crystal  system  method  remark  result
slab model of the orthorhombic Pca21 HfO2 (011) surface (free-standing, 8 cation layers)  polar axis c, with 1 × (O replaced by NH) on each face per 37 Å² cell  r²SCAN on r²SCAN+rVV10 geometries  not checked against measurements; includes the effect of the field from its faces' net charge; it may have no barrier to the lower form; only metastable  excess energy per surface area (mean of both faces, relative to the crystal and free NH3 and H2O at 0 K) 2.358 J/m²; energy relative to the bulk monoclinic (P21/c) phase and free NH3 and H2O at 0 K 744.8 meV per cation
slab model of the orthorhombic Pca21 Hf0.5Zr0.5O2 (001) surface (free-standing, 2 cation layers)  polar axis c, Hf and Zr in alternate planes, bare, faces named by its polarization as cut  r²SCAN on r²SCAN+rVV10 geometries  not checked against measurements; the film left that phase as it relaxed, and what it became depends on the search  excess energy per surface area (mean of both faces, relative to the crystal) 1.380 J/m²; energy relative to the bulk monoclinic (P21/c) phase 1194.1 meV per cation; vacuum level at the polarization's positive face minus that at its negative face 0.00 eV
a free-standing (111) film of 5 cation layers cut from polar orthorhombic (Pca21) ZrO2  polar axis c, with 4 H2O taken up on each face per 46 Å² cell  r²SCAN+rVV10  not checked against measurements; includes the effect of the field from its faces' net charge  excess energy per surface area (mean of both faces, relative to the crystal and free H2O at 0 K) -0.183 J/m²; energy relative to the bulk monoclinic (P21/c) phase and free H2O at 0 K -17.6 meV per cation